Calculated properties

lone Zn adatom on stepped Al(111) at the B step (triangular microfacet) | RPBE | adatom energy at the step bottom relative to the terrace -0.474 eV